Compound  Symmetry  Case  Theory  Remark  Result
Ga2SeS  P63mc  +1.5% biaxial strain in the (0001) plane  MACE-MPA-0+D3(BJ) (machine-learned potential)  -  elastic strain energy 4.040 meV atom⁻¹; average in-plane stress (σ<sub>xx</sub> + σ<sub>yy</sub>)/2 (tensile > 0) 1.737 GPa
SnO<sub>2</sub>  C2/c  -  r2SCAN  doubtful  directionally averaged hole effective mass (harmonic mean) 1.654 m_0
AgCo  P-6m2  -  MACE-MPA-0 (machine-learned potential)  -  incompressibility 135 GPa
LuFeSn<sub>3</sub>Ge  Cmmm  -  PBE  -  magnetic moment per atom 0.00 μB/atom